Within r2SCAN, the ordered Sn<sub>0.5</sub>Ge<sub>0.5</sub>S (0 1 1) surface (Pmc2<sub>1</sub>) is found to have a γ<sub>surf</sub> of 0.26 J/m².
Within r2SCAN, the HoAu<sub>3</sub> (0 0 1) surface (Pmmn) is found to have a γ<sub>surf</sub> of 1.01 J/m².
the ε-InSe (0001) surface (P-6m2) was studied in r2SCAN+rVV10, where its γ<sub>surf</sub> equals 0.13 J/m².
Within r2SCAN+rVV10, the Ba<sub>3</sub>AlO<sub>5</sub> (1 0 1) surface (I4/mcm) is found to have a γ<sub>surf</sub> of 0.81 J/m².
The (211) surface of MgTiGa2 (P4/mmm) was studied in r2SCAN, where its γ<sub>surf</sub> equals 1.27 J/m².
Within r2SCAN, the Ga<sub>15</sub>Sn<sub>8</sub>NbO<sub>32</sub> (0 1 0) surface (P1) is found to have a γ<sub>surf</sub> of 0.60 J/m².
Within r2SCAN+rVV10, the LaMg<sub>7</sub> (0 1 0) surface (Immm) is found to have a γ<sub>surf</sub> of 0.87 J/m².
the BiSc<sub>3</sub>Te<sub>2</sub> (0 1 0) surface (Immm) was studied in r2SCAN+rVV10, where its γ<sub>surf</sub> equals 0.55 J/m².
Within r2SCAN+rVV10, the (110) surface of AgCuGa2Te2Se2 (C2) is found to have a γ<sub>surf</sub> of 0.44 J/m².
the Ta<sub>2</sub>NbIr (1 1 1) surface (Fm-3m) was studied in r2SCAN, where its γ<sub>surf</sub> equals 3.10 J/m².
the Zr<sub>6</sub>Pd<sub>7</sub>Al<sub>16</sub> (1 1 0) surface (Fm-3m) was studied in PBEsol, where its γ<sub>surf</sub> equals 1.79 J/m².
Within r2SCAN+rVV10, the stannite-type Cu<sub>2</sub>ZnSiTe<sub>4</sub> (1 0 1) surface is found to have a γ<sub>surf</sub> of 0.56 J/m².